| Compound | Symmetry | System | Theory | Remark | Result |
|---|---|---|---|---|---|
| VPd3 | Pm-3m | +2.4% biaxial strain in the (111) plane | r2SCAN | not the ground state; doubtful | net magnetic moment 0.40 μB/atom |
| Ba4H4At3I | I4mm | - | PET-MAD-S 1.6 (machine-learned potential) | - | formation energy -1.40 eV/atom |